{"formula": "amorphous InGaZnO4", "case": "In atom (bonded to 5 O; 2.72 Å from the defect) at an O vacancy holding one H (charge +1; as H on metal; the missing O was bonded to 2 In and 1 Ga; nearest metals Ga at 1.9 Å, In at 2.1 Å, In at 2.7 Å, In at 3.5 Å and In at 3.6 Å)", "xc": "HSE06 on r2SCAN geometries", "remark": "such values missed their lab check, which had only other elements; a learned potential made the glass", "C_Q (e²qQ/h) of ¹¹⁵In [MHz]": -294}